Computed values

According to HSE06+BSE, rhombohedral strontium hafnate (#167) has a 589 nm refractive index with excitonic contributions included of 2.069. When unstrained ZrO2 (baddeleyite, P21/c) is measured, the refractive index is 2.19 (at 589 nm, single value). According to G0W0+BSE, monoclinic ZrO2 (P21/c) (-1.2% uniaxial strain along [010]) has a 589 nm refractive index with excitonic contributions included of 2.257. At the HSE06+BSE level, CsPb2F5 (I4/mmm) (+0.8% uniaxial strain along [100]) shows a 589 nm refractive index with excitonic contributions included of 2.020. According to HSE06+BSE, trigonal Sr$_{2}$CdI$_{6}$ (#162) (under an applied pressure of 1.5 GPa) has a 589 nm refractive index with excitonic contributions included of 2.267.